compound & space group & system & method & remark & result \\
\hline
gas-phase dissociative electron attachment e⁻ + ZnMePh → ZnMe + Ph⁻ & - & - & PBE0-D3(BJ)//ωB97X-D3(BJ) & not checked against measurements & thermochemical threshold energy at 0 K 2.48 eV \\
Mg-substituted wurtzite ZnO (25% of all cation sites) with neighboring c-plane cation layers filled one by one & - & stress-free Zn36Mg12O48 supercell, coherent polarization reversal via the layered hexagonal structure & GGA-PBEsol & not checked against measurements & switching barrier 73.0 meV per formula unit; energy of the reversed state relative to the start, with the dopants left in place 0.0 meV per formula unit \\
NF3 adsorbed on amorphous SiO2 with 4.1 Si-CH3 per nm² & - & coverage 0.69 per nm², intact & r²SCAN+rVV10 & one small patch, and a learned potential made the glass; at best metastable, as a reacted form is lower in r2SCAN+rVV10 & shortest nonbonded distance from adsorbate N to surface H 2.52 Å; largest change in F-N bond length on adsorption 0.007 Å \\
silicon & - & defect pair of substitutional nitrogen and substitutional nitrogen, lowest formation energy configuration for each q & DD-r²SCAN & - & lowest principal value of the elastic dipole (positive if it expands the crystal) (charge 0) -35.5 eV; middle principal value of the elastic dipole (positive if it expands the crystal) (charge 0) -35.5 eV; highest principal value of the elastic dipole (positive if it expands the crystal) (charge 0) -2.5 eV \\
Li adatom on Li-terminated L12 Al3Li(100) & - & lowest-energy surface reconstruction found within the (1×1) cell & r²SCAN & not checked against measurements; this form of the face wouldn't be stable in equilibrium & effective formation energy (against the bulk, stoichiometric crystal at 300 °C) 0.18 eV \\
180°-twisted PtSe2 bilayer with AbC AcB stacking & - & biaxial strain ε = -2%, site order: bottom to top, uppercase = anion & HSE06 on r²SCAN+rVV10 geometries & not checked against measurements & computed band gap 1.38 eV \\
the aqueous cleavage of the Si-Si bond of SiF3-Si(SiH3)3 (a cluster model of silicon) by OH⁻ & - & 3 further explicit waters, etchant at 1 mol/L, associative path & PBE0-D3(BJ)/SMD//B3LYP-D4 & this method missed its lab check; in ωB97M-V/SMD it lies below a neighboring minimum, so is no barrier from that side & Gibbs energy of the third transition state relative to the separated reactants (H transfer, 25 °C) -46.7 kJ/mol \\
dissociative attachment process e + SO3 → O + SO2⁻ in the gas phase & - & - & PBE0-D3(BJ)//ωB97X-D3(BJ) & not checked against measurements & thermochemical threshold energy at 0 K 2.26 eV \\
interstitial Co in amorphous TiO2 & - & mean over the most stable site of each cell & HSE06 on r²SCAN geometries & not checked against measurements; a learned potential made the glass & transition level above valence band (+3/+2) 1.46 eV \\
Pb2P3O10 & Cm, no. 8 & r²SCAN meta-GGA geometry, axes labelled b, a, c from longest to shortest & HSE06 + Boltzmann transport with a constant relaxation time & the same calculation in r2SCAN missed its lab check on Hall coefficients for a constant mean free path; a component's sign depends on the scattering that is assumed; so anisotropic that a polycrystal's value can lie far from the mean & ordinary weak-field Hall coefficient at 295 K (negative if electron-like) (averaged over directions) 4.02 ×10⁻¹⁰ m³/C \\
tungsten & Im-3m, no. 229 & F trapped at a vacancy, nearest neighbors of F: 5 W & r²SCAN & - & Bader charge of F -0.79 e; Bader volume of F 9.0 Å³ \\
reaction Al(CH3CH(CH2)CH3)3* + Ti(N(CH3)2)2Cl2* → Al(CH3CH(CH2)CH3)3Cl* + Ti(N(CH3)2)2Cl* on Al-terminated Al3Ti(110) & - & - & harmonic transition-state theory on RPBE//rev-vdW-DF2 & - & log10 of the forward rate constant in s⁻¹ (200 °C, per site at unit coverages) 13.0; log10 of the forward rate constant in s⁻¹ (300 °C, per site at unit coverages) 13.1; log10 of the forward rate constant in s⁻¹ (400 °C, per site at unit coverages) 13.1; log10 of the backward rate constant in s⁻¹ (300 °C, per site at unit coverages) 6.5 \\
clean Cu(111) & - & reaction Ru(tmm)(CO)3 → Ru(tmm)(CO)2* + CO* (Ru(tmm)(CO)3 = tricarbonyl(trimethylenemethane)ruthenium) at a full inhibitor layer of hexanethiol (bound by HexSH → C6H13S* + ½ H2; 6.1 per nm²), supercell area of 1.48 nm² & r²SCAN+rVV10 & not checked against measurements; a surface atom is drawn up, over an unknown barrier; from a constrained structure, not a true saddle & transition-state energy (relative to the separated reactants) 8.33 eV; activation barrier (from the adsorbed state) 8.64 eV; shift of the transition-state energy by the inhibitor (inhibited less uninhibited surface, each at its best site) 9.08 eV \\
epitaxial Mo film lattice-matched in plane to bare cubic TaN(100) & - & - & rev-vdW-DF2 & the same calculation in r2SCAN+rVV10 missed its lab check on wetting; depends on the slab's thickness, as the crystal is unstable; a soft, vacancy-free slab, unlike the real crystal; the slab's layers can slide, which moves energies by 0.2 eV & energy per atom to add monolayer 1 from the unstrained bulk metal (negative if it wets) 1.20 eV; change in surface energy from the first monolayer, against the bulk metal 1.99 J/m²; binding energy per atom of the first monolayer against free atoms (positive if bound) 5.56 eV \\
amorphous GaZnO_x (Ga/Zn = 5/1) & - & O atom (neighbours Ga at 1.84 Å (which has 4 O), Ga at 1.87 Å (2 O), Ga at 1.89 Å (4 O); 2.82 Å from the defect) at an O vacancy holding one H (charge 0; as H on metal; the missing O was bonded to 3 Ga; nearest metals Ga at 1.6 Å, Ga at 1.8 Å, Ga at 2.3 Å, Ga at 3.4 Å and Ga at 3.5 Å) & LAK on r²SCAN geometries & a learned potential made the glass; this form is never the stable one in HSE06 & net s spin on the atom (in its PAW sphere) 0.005 electrons; net p spin on the atom (in its PAW sphere) 0.033 electrons \\
gas-phase reaction GeCl3(OtBu) → GeCl2(OtBu) + Cl & - & - & CCSD(T)//PBE0-D3(BJ) & - & bond dissociation enthalpy at 298 K 379.7 kJ/mol \\
Ge & Fd-3m & in biaxial tension in (110), equal strains in the plane, free along its normal & RPBE & not checked against measurements & ideal biaxial strength (first peak of the true stress) 9.12 GPa; engineering biaxial strain at the peak stress 16 % \\
fluorine incorporated in place of oxygen in the amorphous Ga2O3 network & - & on a threefold-coordinated O site with Ga neighbors at 1.82, 1.84 and 1.89 Å in the pristine host & r²SCAN & a learned potential made the glass; not checked against measurements; one site in one model & reaction energy of filling the O vacancy (negative if favourable) (from ½F2, charge 0 when empty and +1 when filled, Fermi level at the conduction band minimum) -3.80 eV; reaction energy of filling the O vacancy (negative if favourable) (from ½F2, charge +2 when empty and +1 when filled, Fermi level at the conduction band minimum) -4.65 eV \\
gaseous Mn(EtCp)2 & - & name: bis(ethylcyclopentadienyl)manganese & B2GP-PLYP-D3(BJ)//ωB97X-D3(BJ) & this method's mean absolute error is over its lab check's limit; a ground state's spin is unsure & adiabatic ionization energy 5.51 eV \\
monoclinic hafnia & - & nitrogen at an interstitial site, lowest formation energy configuration for each q & DD-r²SCAN & not checked against measurements & relaxation volume (charge +2, Fermi level at the valence band top) 3.7 Å³; relaxation volume (charge +2, Fermi level at the conduction band bottom) 6.2 Å³ \\
Ti(CH3)Cl3 adsorbed on Si-terminated C49-TiSi2(021) (axes a < c < b) & - & - & rev-vdW-DF2 & this method missed its lab check & adsorption energy (negative if bound) -0.45 eV; formation energy (against Ti(s), CH4(g), HCl(g) and H2(g)) -3.38 eV \\
rock salt hafnium mononitride & - & - & LAK & not checked against measurements & ballistic conductance per area (across the (001) plane) 1.06 ×10¹⁵ S/m²; ballistic conductance per area (across the (110) plane) 1.15 ×10¹⁵ S/m²; ballistic conductance per area (across the (111) plane) 1.18 ×10¹⁵ S/m²; ballistic conductance per area (mean over all planes) 1.13 ×10¹⁵ S/m² \\
AlF3 (bulk) & R-3c & etch reaction AlF3(s) + 3 H2(g) → AlH3(g) + 3 HF(g) & r²SCAN+rVV10 & - & overall reaction energy per atom removed 8.78 eV \\
Ru(0001) with adsorbed BOH & - & - & optB88-vdW//rev-vdW-DF2 & the same calculation in rev-vdW-DF2 missed its lab check & formation energy (against BH3(g), H2O(g) and H2(g)) -2.64 eV \\
Mg-doped tetragonal (P42/nmc) Hf0.5Zr0.5O2 with Mg on 6.25% of cation sites and compensating vacancies on 3.12% of O sites & - & epitaxially strained to the (001) plane of the polar phase at -2% biaxial strain, in its own lowest-energy orientation, single Hf15Zr15Mg2O62 SQS & r²SCAN+rVV10 & the tetragonal cell is distorted, and is tetragonal only on average & effective coordination number of O 3.4; mean bond length of O 2.131 Å \\
Al & Fm-3m & under a constant hydrostatic pressure of 8 GPa, in shear on (111) along [11-2], other stresses relaxed, stress and strain counted from the hydrostatic state & RPBE & not checked against measurements; in r2SCAN an instability sets in before the peak & ideal shear strength (first peak of the true stress) 4.34 GPa; engineering shear strain at the peak stress 19 % \\
monoclinic zirconium dioxide & P21/c, no. 14 & copper substitutional on zirconium, charge +2, spin 3/2, about C1 symmetry, nucleus: O with 3 Zr at 2.19 to 2.27 Å, 6.23 Å from the atom with the most spin & DD-PBE0 on HSE06 geometries & a lower, rearranged state exists; the ground state is unsure & isotropic ¹⁷O hyperfine coupling a -13.9 MHz; axial ¹⁷O hyperfine coupling b (A∥ = a + 2b) -39.3 MHz; quadrupole coupling eQVzz/h of ¹⁷O -13.7 MHz; net spin on the atom (in its Voronoi cell) 0.785 electrons \\
gas-phase dissociative ionization e⁻ + Ru(EtCp)Et(CO) → Ru(EtCp)(CO) + C2H5⁺ + 2 e⁻ & - & - & PBE0-D3(BJ)//ωB97X-D3(BJ) & not checked against measurements & thermochemical threshold energy at 0 K 11.06 eV \\
Ag & Fm-3m & Au migration by the vacancy mechanism, path: the lowest for long-range travel, on Ag's site, paired with a vacancy of Ag & r²SCAN & a rival form or path lies close; the same calculation in PBEsol missed its lab check & lowest principal value of the saddle's elastic dipole less the ground state's orientation average (positive if it expands the crystal) 0.3 eV; middle principal value of the saddle's elastic dipole less the ground state's orientation average (positive if it expands the crystal) 0.5 eV; highest principal value of the saddle's elastic dipole less the ground state's orientation average (positive if it expands the crystal) 5.7 eV \\
Mo(321) with adsorbed BH2N(CH3)2 & - & - & rev-vdW-DF2 & this method missed its lab check & adsorption energy (negative if bound) -2.35 eV; formation energy (against BH3(g), NH3(g), CH4(g) and H2(g)) -2.14 eV \\
SiH2Cl2 on H-terminated diamond(100)-(2×1), one H per dimer atom & - & molecular adsorption, coverage 0.99 nm⁻² & HSE06-D3//r²SCAN+rVV10 & not checked against measurements & adsorption energy (negative if bound) -0.36 eV \\
InGaZnO4 (space group R3m) doped with 3.1×10²¹ cm⁻³ Tl on 25% of the Ga sites & - & layered Ga/Zn ordering, periodically repeated neutral impurities, r2SCAN lattice of the pure host crystal, spin-orbit coupling not included & TASK on r²SCAN geometries & not checked against measurements & mean energy of the Tl s level in the conduction band (above the valence band edge) 3.70 eV; bottom of the Tl s level in the conduction band (above the valence band edge) 3.01 eV; top of the Tl s level in the conduction band (above the valence band edge) 4.04 eV; filling of the Tl s level in the conduction band 0.0 %; share on Tl of the Tl s level in the conduction band 36 % \\